- the gas-phase dissociative ionization e⁻ + BCl2(NMe3) → BCl2 + NMe3⁺ + 2 e⁻: r2SCAN-D4//ωB97X-D3(BJ) (remark: not checked against measurements) thermochemical threshold at 0 K 8.88 eV
- the gas-phase ion-pair formation e⁻ + Os(OH) → Os⁺ + OH⁻ + e⁻: r2SCAN-D4//ωB97X-D3(BJ) (remark: not checked against measurements; includes a large, rough spin-orbit shift) thermochemical threshold at 0 K 10.62 eV
- dissociative electron attachment to gas-phase SnCl₂(OH)₂ producing SnCl₂(OH)⁻ and OH: CCSD(T)//ωB97X-D3(BJ) (remark: not checked against measurements) thermochemical threshold at 0 K -0.09 eV
- reaction CF₃SO₃H(g) + e⁻ → CF₂SO₂OH⁺(g) + F(g) + 2e⁻, parent molecule: trifluoromethanesulfonic acid: PBE0-D3(BJ)//ωB97X-D3(BJ) (remark: not checked against measurements) thermochemical threshold at 0 K 14.10 eV
- the gas-phase dissociative electron attachment e⁻ + GeCl3(OMe) → GeCl2(OMe) + Cl⁻: r2SCAN-D4//ωB97X-D3(BJ) (remark: not checked against measurements) thermochemical threshold at 0 K 0.21 eV
- the gas-phase ion-pair formation e⁻ + Si(OMe)3(OCH2CF3) → Si(OMe)3⁺ + OCH2CF3⁻ + e⁻: ωB97M-V//ωB97X-D3(BJ) (remark: not checked against measurements) thermochemical threshold at 0 K 8.97 eV
- the gas-phase ion-pair formation e⁻ + Me-amd → CH3NC(CH3)NCH2⁺ + H⁻ + e⁻, parent molecule: the neutral radical of the N,N'-dimethylacetamidinato ligand: B2GP-PLYP-D3(BJ)//ωB97X-D3(BJ) (remark: not checked against measurements) thermochemical threshold at 0 K 9.44 eV
- gas-phase dissociative electron attachment e⁻ + SrCp2 → SrCp + Cp⁻: r2SCAN-D4//ωB97X-D3(BJ) (remark: not checked against measurements) thermochemical threshold at 0 K 2.00 eV
- the gas-phase ion-pair formation e⁻ + SnCl2I2 → SnCl2I⁺ + I⁻ + e⁻: PBE0-D3(BJ)//ωB97X-D3(BJ) (remark: not checked against measurements) thermochemical threshold at 0 K 7.68 eV
- gas-phase dissociative electron attachment e⁻ + HfCl3(NHtBu) → HfCl2(NHtBu) + Cl⁻: r2SCAN-D4//ωB97X-D3(BJ) (remark: not checked against measurements) thermochemical threshold at 0 K 1.73 eV
- electron-impact ion-pair formation from gas-phase SiI₄ giving SiI₃⁺ and I⁻: PBE0-D3(BJ)//ωB97X-D3(BJ) (remark: not checked against measurements) thermochemical threshold at 0 K 7.10 eV
- gas-phase ion-pair formation e⁻ + AsCl2(OtBu) → AsCl2⁻ + OtBu⁺ (rearranged) + e⁻: B2GP-PLYP-D3(BJ)//ωB97X-D3(BJ) (remark: not checked against measurements; a ground state's spin is unsure) thermochemical threshold at 0 K 7.32 eV
- reaction MgBr(NH₂)(g) + e⁻ → Mg(NH₂)⁺(g) + Br(g) + 2e⁻: ωB97M-V//ωB97X-D3(BJ) (remark: not checked against measurements) thermochemical threshold at 0 K 11.24 eV
- electron-impact ion-pair formation from gas-phase CoOCl giving CoCl⁺ and O⁻: ωB97M-V//ωB97X-D3(BJ) (remark: not checked against measurements; unsure, as CCSD(T) disagrees) thermochemical threshold at 0 K 11.14 eV
- the gas-phase dissociative ionization e⁻ + CoCl2(NH3) → CoCl2 + NH3⁺ + 2 e⁻: ωB97M-V//ωB97X-D3(BJ) (remark: not checked against measurements) thermochemical threshold at 0 K 11.19 eV
- gas-phase ion-pair formation e⁻ + MoCp(CO)(NO) → MoCp(NO)⁻ + CO⁺ + e⁻: B2GP-PLYP-D3(BJ)//ωB97X-D3(BJ) (remark: not checked against measurements; the double hybrid and the other functionals disagree; spin-contaminated) thermochemical threshold at 0 K 15.74 eV
- appearance of Cl⁺ from gaseous Mg(CF₃)Cl under electron impact (co-products: Mg(CF₃) + 2 e⁻): B2GP-PLYP-D3(BJ)//ωB97X-D3(BJ) (remark: not checked against measurements) thermochemical threshold at 0 K 17.55 eV
- reaction Rh(C₂H₄)(g) + e⁻ → Rh⁻(g) + C₂H₄⁺(g) + e⁻: ωB97M-V//ωB97X-D3(BJ) (remark: not checked against measurements; an atom's spin-orbit lowering may be too small) thermochemical threshold at 0 K 11.06 eV
- the gas-phase dissociative ionization e⁻ + Zr(NCO)4 → Zr(NCO)3 + NCO⁺ + 2 e⁻: PBE0-D3(BJ)//ωB97X-D3(BJ) (remark: not checked against measurements) thermochemical threshold at 0 K 16.83 eV
- the gas-phase dissociative electron attachment e⁻ + SiCl(NH3) → SiCl⁻ + NH3: B2GP-PLYP-D3(BJ)//ωB97X-D3(BJ) (remark: not checked against measurements) thermochemical threshold at 0 K -0.32 eV
- gas-phase dissociative electron attachment e⁻ + Hf(NMe2)(OEt) → Hf(OEt) + NMe2⁻: ωB97M-V//ωB97X-D3(BJ) (remark: not checked against measurements) thermochemical threshold at 0 K 3.35 eV
- the gas-phase dissociative ionization e⁻ + AlH2Br → AlHBr⁺ + H + 2 e⁻: r2SCAN-D4//ωB97X-D3(BJ) (remark: not checked against measurements) thermochemical threshold at 0 K 10.81 eV
- the gas-phase dissociative ionization e⁻ + NiHI → NiI + H⁺ + 2 e⁻: CCSD(T)//ωB97X-D3(BJ) (remark: not checked against measurements) thermochemical threshold at 0 K 15.75 eV
- gas-phase dissociative ionization e⁻ + SiMe2(NEt2) → SiMe2 + NEt2⁺ (rearranged) + 2 e⁻: CCSD(T)//ωB97X-D3(BJ) (remark: not checked against measurements) thermochemical threshold at 0 K 8.01 eV
- gas-phase Rh(CO)₂⁺ production via e⁻ + Rh(SiH₃)(CO)₂ → Rh(CO)₂⁺ + SiH₃ + 2e⁻: PBE0-D3(BJ)//ωB97X-D3(BJ) (remark: not checked against measurements; a ground state's spin is unsure) thermochemical threshold at 0 K 10.64 eV
- gas-phase dissociative electron attachment e⁻ + In(iPr)2 → In(iPr)⁻ + iPr: B2GP-PLYP-D3(BJ)//ωB97X-D3(BJ) (remark: not checked against measurements) thermochemical threshold at 0 K 0.49 eV
- appearance of H⁺ from gaseous BH₂(NH₃) under electron impact (co-products: BH(NH₃) + 2 e⁻): r2SCAN-D4//ωB97X-D3(BJ) (remark: not checked against measurements; a ground state's spin is unsure) thermochemical threshold at 0 K 17.80 eV
- dissociative electron attachment to gas-phase In(SiH₃)₂ producing In(SiH₃)⁻ and SiH₃: B2GP-PLYP-D3(BJ)//ωB97X-D3(BJ) (remark: not checked against measurements) thermochemical threshold at 0 K 0.57 eV
- the gas-phase ion-pair formation e⁻ + CCl2I → CCl2⁺ + I⁻ + e⁻: B2GP-PLYP-D3(BJ)//ωB97X-D3(BJ) (remark: not checked against measurements) thermochemical threshold at 0 K 7.81 eV
- gas-phase dissociative electron attachment e⁻ + Cu(acac)(CNMe) → Cu(acac) + CNMe⁻ (as loosely held pieces), CNMe: methyl isocyanide, acac: acetylacetonato: r2SCAN-D4//ωB97X-D3(BJ) (remark: not checked against measurements) thermochemical threshold at 0 K 2.30 eV
- S⁻ formation via the gas-phase ion-pair process CaS + e → S⁻ + Ca⁺ + e: CCSD(T)//ωB97X-D3(BJ) (remark: not checked against measurements) thermochemical threshold at 0 K 7.26 eV
- dissociative electron capture by gaseous LuF₃ to give LuF₂⁻ and atomic fluorine: CCSD(T)//ωB97X-D3(BJ) (remark: not checked against measurements) thermochemical threshold at 0 K 4.95 eV